DFT results

Ge-I, interstitial Pt, neutral, defect concentration 1 × 10²⁰ cm⁻³
functional: PBEsol (partly with r2SCAN force constants) + T-matrix and Boltzmann transport
remark: the same calculation in r2SCAN missed its lab check; from a small supercell, whose images affect the defect strongly; the host's gap nearly or wholly closes in this functional; rough, as an atom is too loosely held to be harmonic; sensitive to a small gap between the defect's levels
phonon thermal conductivity at room temperature including only the defect's force-constant perturbation and not its mass: 29.0 W/(m·K)

Ni2Si [Pnma], Re migration by the vacancy mechanism, on Ni's site, paired with a vacancy of Ni, axes b < a < c
functional: r2SCAN meta-GGA
net atomic charge of Re from Bader analysis, lowest-energy state: -0.35 e
local magnetic moment on Re in the most stable configuration: 0 μ_B
relaxation volume in the lowest-energy state: 1.1 Å³
nearest rhenium-silicon separation in the lowest-energy state: 2.41 angstrom
nearest rhenium-nickel separation in the lowest-energy state: 2.59 angstrom

amorphous ternary oxide containing indium and zinc in a mole ratio of 1 to 3, O atom (neighbours Zn at 1.94 Å (which has 4 O), Zn at 1.95 Å (5 O), Zn at 1.96 Å (4 O), Zn at 2.04 Å (4 O)), quenched structure 7, no defects, broadening of 1 eV, energy axis shifted so the ZnO peak matches experiment
functional: LAK with a full core hole on r2SCAN geometries
remark: such values missed their lab check; a learned potential made the glass
O K-edge absorption onset at a cross section of 0.25 Mb: 531.99 eV
normalized first moment of the O K-edge XAS spectrum over 528–548 eV: 538.82 eV
X-ray absorption peak energy E_p (O K edge, 1st of 4 peaks): 534.2 eV
energy of the 2nd of 4 peaks in the O K-edge XANES: 538.2 eV
E_peak (O K-edge absorption, peak 3 of 4): 541.2 eV
O K-edge XAS peak position (4th of 4 peaks): 543.9 eV

hafnium substituting for indium near the interface of amorphous HfO2 on amorphous In2O3, 1.2 Å into the amorphous In2O3 from interface 1, at a site bonded to 5 O, Fermi level at the VBM of amorphous In2O3, against hcp Hf and tetragonal In
functional: HISS
remark: one site in one model; a hybrid's energy for a metal is a doubtful reference; not checked against measurements
formation energy of the +1 charge state: -8.74 eV